compound  symmetry  system  functional  surface formation energy [J/m²]
cubic spinel zinc gallate  -  (100)-oriented surface  r²SCAN  1.38
Tb3Au3Ga8  Immm  (123) surface  r²SCAN  0.96
MnFe6Ge  Cmmm, orthorhombic  (001)-oriented surface  r²SCAN  2.17
Mn4Fe3Al  Fmmm, orthorhombic  (001)-oriented surface  r²SCAN  2.04
As2TeS2  C2/m, monoclinic  (100)-oriented surface  r2SCAN+rVV10  0.20
Ag2GaAlSe2S2  C2, monoclinic  (20-1)-oriented surface  r²SCAN  0.45
MgCd2Se3  Imm2, orthorhombic  (132)-oriented surface  r²SCAN  0.43
Ag2HgGeTe3S  Cm, monoclinic  (010)-oriented surface  r2SCAN+rVV10  0.44